Formula  Space group  Case  Method  Remark  Highest optical phonon frequency at Γ [cm⁻¹]
KLiNb₂O₆  #160  -  DFT-PBEsol  without LO-TO splitting  913
Nb2Ti2CN2  Imm2  -  SevenNet-0 (machine-learned potential)  without LO-TO splitting  650
HgGa₄Bi₄Te  #160  -  PET-OMat-S (machine-learned potential)  without LO-TO splitting  181
YCuTe2O8  P-1  -  DFT-PBEsol  without LO-TO splitting  685
NaRhF₆  #148  -2.4% biaxial strain in the (0001) plane  SevenNet-0 (machine-learned potential)  doubtful: it relaxed to a cell whose proportions differ from the given one's by over 8%; without LO-TO splitting  603
wolframite-type scandium niobate  -  -  DFT-PBEsol  without LO-TO splitting  808
Na₃TeF  #221  -2.4% biaxial strain in the (001) plane  WC  without LO-TO splitting  291
Ir7Cu  Fm-3m  -  DFT-PBEsol  without LO-TO splitting  215